First-principles data

C30H18N6O4S12 in P-1 / r²SCAN+rVV10 / hole effective mass mh* at 16° to the [110] axis 3.2 mₑ / hole effective mass mh* at 19° to the [1−10] axis 12 mₑ / effective hole mass along a direction tilted 16° from the normal to the a–b plane 20 mₑ
SnV4C2P in P-6m2, #187 / r2SCAN meta-GGA / formation energy from the elements -0.59 eV per atom